{"compound": "HfAs", "space_group": "Cmcm", "system": "(001) surface, 17.5 Å film", "method": "HISS", "computed band gap [eV]": 0.00}
{"compound": "majindeite (Mo3Mg2O8)", "system": "Sn_Mg (6-fold site), 1 in every 4 substituted", "method": "GGA-PBEsol", "remark": "doubtful: a label or description may not fit the structure that was computed", "substitutional energy [eV]": 3.48}
{"compound": "PtGaSi", "space_group": "P4/nmm", "system": "(100) surface, 10.2 Å film", "method": "GGA-PBEsol", "remark": "doubtful", "density of states within about 0.2 eV of the Fermi energy [states/eV per atom]": 0.381}
{"compound": "orthorhombic Co2ZrY2(100) surface", "space_group": "Immm", "system": "7.5 Å thick film", "method": "optPBE-vdW", "vacuum work function [eV]": 3.40}